First-principles data

At the AM05 level, cubic Cu2KRbH4 in F-43m, no. 216 shows an atomic volume of 14.2 A^3/atom.
According to PET-OMat-S (machine-learned potential), orthorhombic V2Co4Si3Ge in Amm2, no. 38 has a transverse acoustic velocity v_T in polycrystalline form of 2.731 km s⁻¹ and a Debye temperature from elastic wave velocities of 392.2 K.
According to HISS, a neutral Co vacancy in TiIrCoAl in P4mm (32-atom cell) has a spin polarization around the Fermi energy of 79.64 % and a largest local spin magnetic moment μ_spin of 1.645 Bohr magnetons.
At the SG4 level, a neutral ruthenium-on-boron antisite in cubic Ru3TaB in Pm-3m, no. 221 (relative to the pure elements, supercell of 40 atoms) (remark: doubtful: it includes the strain energy of another functional's geometry) shows an E_form of 7.24 eV.